Calculations on orthorhombic Mo2Pd10CuAg3 (Amm2, No. 38) with r2SCAN+SOC (remark: doubtful: it includes the strain energy of another functional's geometry) yield a mixing enthalpy with respect to I4/mmm MoPd5Ag2 and I4/mmm MoPd5Cu2 of 13.99 meV per atom.